Computed values

CaRu2S5O (space group Cm, monoclinic); GGA-PBEsol; mean separation ⟨d⟩ between oxygen and its 2 closest neighbors 2.019 Å; mean separation ⟨d⟩ between sulfur and its 2 closest neighbors 2.280 Å
SrTa2SO5 (space group Cm, monoclinic); r2SCAN meta-GGA; mean separation ⟨d⟩ between oxygen and its 2 closest neighbors 1.983 Å; mean separation ⟨d⟩ between sulfur and its 2 closest neighbors 2.474 Å
As2SO (space group P-1); rVV10; mean separation ⟨d⟩ between oxygen and its 2 closest neighbors 1.876 Å
Fr2CuAgS3O (space group Cm, monoclinic); HSE06 hybrid DFT; mean separation ⟨d⟩ between oxygen and its 2 closest neighbors 1.960 Å; mean separation ⟨d⟩ between sulfur and its 2 closest neighbors 2.264 Å